Calculated properties

Compound & Space group & Case & Theory & Remark & Energy relative to the rock-salt phase [meV atom⁻¹] \\
\hline
InSb & Cmcm & - & SevenNet-0 (machine-learned potential) & doubtful & -15.44 \\
zinc blende TaC & - & - & PBE & doubtful: it includes the strain energy of another functional's geometry & 516.0 \\
delta′-NbN & P63/mmc & - & PBEsol & doubtful: it includes the strain energy of another functional's geometry & -152.5 \\
KBr & P63/mmc & - & r²SCAN+D4 & - & 77.24 \\
B4 MgSe & - & - & PET-OMAD-S+D3(BJ) (machine-learned potential) & - & 122.2 \\
zinc blende LiCl & - & - & SevenNet-l3i5 (machine-learned potential) & - & -15.65 \\
VSe & #225 & input structure in space group R-3m & LDA & not the ground state; doubtful: it includes the strain energy of another functional's geometry & 0.63 \\
MgO & #216 & - & PBEsol & - & 149.9 \\